Calculated properties

DFT (LDA) gives a 2D sheet of Sb₈Se₆Te₃S₃ (remark: doubtful) an ionization energy of 5.05 eV.